DFT results

Compound, Theory, "Film strain from lattice mismatch, own BCC (100) reference (+ = tensile, − = compressive) [%]", Equi-biaxial in-plane strain referenced to volume-matched fcc (100) (positive = tensile) [%]
coherently strained V on Ir(100), r2SCAN+rVV10, -8.9, 2.3